First-principles data

Experimentally, BaO (NaCl type, Fm-3m) has a smallest direct gap of 3.98 eV (single crystal, 2 K, direct gap at X point). We ran HSE06 hybrid DFT on BaO (space group P4/nmm) and found that its theoretical lowest direct bandgap is 4.90 eV. When MgCoSc₂SbI₄ (space group P3m1) is calculated with r²SCAN+rVV10, the density ρ is 4.99 g cm⁻³, the energy above the convex hull of competing phases is 24 meV/atom and the energy of cohesion is 3.73 eV atom⁻¹. We ran r2SCAN meta-GGA on In₇Ga₈Al₁₆IrO₄₈ (101) (space group P1) and found that its surface energy is 0.55 J/m2. When sudburyite (PdSb) (space group P63/mmc) is calculated with r²SCAN+rVV10, the formation energy is -0.43 eV atom⁻¹. We ran r2SCAN meta-GGA on KNbTeO6 (space group P312) and found that its atomic volume is 15.9 Å³/atom. When In₃AlSb₂As₂ (space group P222₁) is calculated with the study of doping limits (r²SCAN+rVV10, against HSE06's band edges), the E_F − E_V at the p-type doping limit is -0.47 eV and the depth of the n-type pinning level below the bottom of the conduction band is -0.52 eV. We ran r²SCANh on RaCa₇W₇MoO₃₂ (space group P1) and found that its theoretical band gap is 4.98 eV. We ran r²SCAN+rVV10 on CsY₃Zr₅N₉ (space group P3m1) and found that its atomic volume is 13.9 Å³/atom. We ran r2SCAN meta-GGA on Rb₂CaHgF₆ (space group P2₁/c) and found that its modulus of rigidity is 15 GPa and its modulus of elasticity is 40 GPa. When CsC₈Te (space group Pmmm) is calculated with r²SCAN+rVV10 (remark: the magnetic order is undecided), the maximum on-site magnetic moment is 0.09 Bohr magnetons, the magnetic polarization J is 0.01 T and the absolute spin polarisation at the Fermi level is 7 %. When Mg₄Re₂₅ (space group I-43m) is calculated with r2SCAN meta-GGA, the compression modulus is 307 GPa. We ran r2SCAN meta-GGA on Hf3NbFe4Sn4 (space group P-43m) and found that its maximum on-site magnetic moment is 2.06 Bohr magnetons, its magnetic polarization J is 0.35 T, its absolute spin polarisation at the Fermi level is 82 % and its magnetic energy difference ΔE = E_other − E_FM (lowest-energy other order) is 33 meV per magnetic atom. When Pb3Y4F18 (space group I-43m) is calculated with r2SCAN meta-GGA, the theoretical band gap is 5.86 eV. We ran r2SCAN meta-GGA on Nb₃SiC (space group Cmcm) and found that its compression modulus is 231 GPa. When K₂NaNbF₆ (space group I4/m) is calculated with r2SCAN meta-GGA, the formation energy is -3.07 eV atom⁻¹. When ScHf₇N₁₀ (space group Pm) is calculated with r2SCAN meta-GGA, the atomic volume is 12.6 Å³/atom.